The reaction Hf-O-H* + Ti(OMe)4 → Hf-O-Ti(OMe)3* + MeOH (next cycle's ligand exchange; following O-H* + HfCl4 → O-HfCl3* + HCl and then O-HfCl3* + H2O → O-HfCl2(OH)* + HCl and then O-HfCl2(OH)* + H2O → O-HfCl(OH)2* + HCl and then O-HfCl(OH)2* + H2O → O-Hf(OH)3* + HCl; the grafted Hf is bonded to one O and one OH of the surface) on α-cristobalite SiO2(101) with 4.9 Q3 silanols (single Si-OH) per nm² (surface cell area 1.63 nm²) was studied in ωB97M-V//r2SCAN+rVV10 (remark: r2SCAN+rVV10 missed its lab check on barriers), where its surface reaction barrier from the adsorbed reactant, E_act equals 0.94 eV, its transition state energy with respect to the isolated reactants equals -1.21 eV, its reverse activation energy from the adsorbed products equals 0.81 eV and its overall energy barrier including desorption (largest rise from any state to a later one) equals 1.22 eV.
The etch step (*Si)SiH2(OH) + HCl(g) → *SiH + SiH2Cl(OH)(g) (HCl breaking the last Si-Si back bond) on Si(111) surface with each topmost Si atom bonded to one H atom (1.15 nm² supercell) was studied in RPBE//r2SCAN+rVV10 (remark: r2SCAN+rVV10 missed its lab check on barriers), where its E(TS) − E(adsorbed reactants) equals 1.61 eV, its barrier height relative to the separated reactants equals 1.56 eV and its reverse activation energy relative to the adsorbed products equals 2.41 eV.